{"formula": "cyclo-C(CH3)N(CH3)SiHN(CH3)_ads at the Ni(111) surface", "xc": "rev-vdW-DF2", "remark": "some starts fell apart, so it may be short-lived", "Si–H bond distance in the adsorbate [Å]": 1.50}